Computed values

- ZrO2, polar orthorhombic Pca21 structure, O sublattice 3.12% vacant with no charge compensation, biaxially strained (-2%) (001) film, Zr32O62 cell, single-domain polarization reversal passing through the tetragonal phase: DFT-r2SCAN (remark: the same calculation in r2SCAN+rVV10 missed its lab check; real films switch at far lower fields) intrinsic coercive field from the maximum slope of the switching path, forward 11.1 MV/cm, intrinsic switching field from the maximum slope of the energy path, backward 10.9 MV/cm
- amorphous HfO2 on amorphous InGaZn4O7, Hf atom (bonded to 6 O at 1.98 to 2.15 Å; 2.5 Å from the defect's centre; 1.2 Å into the amorphous HfO2 from the interface) at an O vacancy with added H (charge +3; 1.0 Å into the amorphous HfO2 from the interface) in a stack: r2SCAN ΔSCF on HSE06 geometries (remark: atoms' shifts narrowly missed their lab check; one small model of the interface; includes a wider rearrangement of the stack; atoms move off their sites; the passivant doesn't stay bonded at the defect; the frozen core made Hf's shifts 21% too large in test molecules) Hf 4f binding energy shift relative to the average inside the defect-free amorphous HfO2 0.19 eV
- 2H-aluminium nitride, H interstitial neighboring B replacing Al, total spin moment of 1 μB in the 0 charge state and 0 μB in the -1 charge state, with a metastable structure in the -1 charge state: HSE06 + one-dimensional multiphonon theory (remark: one charge is never the lowest (negative U); such values missed their lab check badly, and real capture can be far faster) σn (direct multiphonon, 300 K, q = 0) 5.4e-15 cm², σn (direct multiphonon, 150 K, q = 0) 7.2e-15 cm², σn (direct multiphonon, 450 K, q = 0) 4.6e-15 cm², electron trapping coefficient at 300 K via direct multiphonon emission, trap charge state 0 prior to capture 1.1e-07 cm³/s, apparent activation energy for thermally activated electron capture, from σn(T) near 300 K, capture at charge 0 -0.01 eV
- amorphous organosilicate dielectric (SiCOH) averaging 0.33 methyl groups per silicon atom (simulated as Si30C10O55H30), reaction Si-O + HBr → Si-Br + H-O of one molecule with one Si-O bond, at a typical Si–O–Si linkage of 137°, breaking bond 1.62 Å, target Si bonded to 4 O, leaving O to 2 Si: transition-state theory on r2SCAN+rVV10 (remark: not checked against measurements; the glass is a bond-switching model; rough, as the saddle's unstable mode wasn't resolved; the attacked bond doesn't fully break; no tunnelling or back reaction) log10 of the pre-exponential factor in s⁻¹ at 25 °C, including the zero-point contribution 10.8, common logarithm of the rate constant in s⁻¹ at T = 400 °C, given a molecule neighboring the bond 1.1, log₁₀ of the pseudo-first-order rate constant per bond in s⁻¹, in equilibrium with gas at 1 bar and 400 °C -6.5, log10 of the pre-exponential factor in s⁻¹ at 400 °C, including the zero-point contribution 11.6, common logarithm of the rate constant in s⁻¹ at T = 900 °C, given a molecule neighboring the bond 5.9, log₁₀ of the pseudo-first-order rate constant per bond in s⁻¹, in equilibrium with gas at 1 bar and 900 °C -1.4
- H2F3⁻ attack on a Si(CH3)(NH2)2-NHSiH3 cluster representing SiCN with Si–N bond rupture in aqueous medium, 3 extra explicit H2O, [etchant] = 1 M, associative pathway: ωB97M-V/SMD//B3LYP-D4 (remark: this method missed its lab check) ΔG(INT3, adduct) vs. separated reactants at 25 °C -54.9 kJ/mol, ΔG(INT4) vs. separated reactants (adduct, 25 °C) -25.9 kJ/mol, free energy ΔG at 25 °C of transition state 5 (transfer of hydrogen) relative to the free reactants -25.7 kJ/mol, Gibbs free energy of the fifth intermediate (adduct) relative to the separated reactants at 25 °C -31.6 kJ/mol, free-energy change at 25 °C on going from the separated reactants to the sixth transition state (cleavage of the Si-N bond) -25.1 kJ/mol, ΔG of the product complex vs. separated reactants (25 °C) -75.9 kJ/mol
- trigermanium tetranitride (Ge3N4) (P63/m), β-Si3N4-type phase, tensile loading in the [2-1-10] direction, all other stresses zero: DFT-r2SCAN transverse strain perpendicular to the loading direction and to [0001] at 1% tensile strain -0.5 %, transverse strain perpendicular to the loading direction and to [0001] at 2.5% tensile strain -1.2 %, transverse strain perpendicular to the loading direction and to [0001] at 5% tensile strain -2.3 %, transverse strain perpendicular to the loading direction and to [0001] at 7.5% tensile strain -3.5 %, transverse strain perpendicular to the loading direction and to [0001] at 10% tensile strain -4.6 %, transverse strain perpendicular to the loading direction and to [0001] at 12.5% tensile strain -5.6 %
- α-aluminium oxide, C replacing Al neighboring C replacing Al, charge +3, spin 1/2, about C1 symmetry, nucleus: O with 3 Al at 1.80 to 1.84 Å, 2.63 Å from the atom with the most spin: DFT-HSE06 local p-channel spin population (PAW-sphere projection) 0.024 electrons
- ruthenium monosilicide (RuSi) (Pm-3m), vacancy-mediated Ag diffusion, substitutional on the Si site, paired with V_Si: optB86b-vdW on r2SCAN geometries (remark: not checked against measurements; activation energies built on it missed their lab check) activation energy for migration in three dimensions 2.20 eV, peak energy of the highest impurity–vacancy exchange step, measured from the most strongly bound impurity–vacancy pair 2.20 eV